{"compound": "CuAl", "space_group": "C2/m", "system": "Mg on Cu's site, the 4i Cu site whose nearest neighbor is Al at 2.49 Å, cell with β = 125°", "method": "PBEsol", "remark": "not checked against measurements", "formation energy relative to that of Mg's most stable site (extreme Cu-rich limit, where a native defect costs no energy) [eV]": 1.19, "formation energy relative to that of Mg's most stable site (extreme Al-rich limit, where a native defect costs no energy) [eV]": 0.26, "formation energy relative to that of Mg's most stable site (chemical potentials midway between their two extremes) [eV]": 0.72}
{"compound": "Ni2Al3", "space_group": "P-3m1", "system": "Mg on Al's site, the 2d Al site", "method": "RPBE", "remark": "not checked against measurements", "formation energy relative to that of Mg's most stable site (extreme Ni-rich limit, where a native defect costs no energy) [eV]": 0.00, "formation energy relative to that of Mg's most stable site (extreme Al-rich limit, where a native defect costs no energy) [eV]": 0.27, "formation energy relative to that of Mg's most stable site (chemical potentials midway between their two extremes) [eV]": 0.00}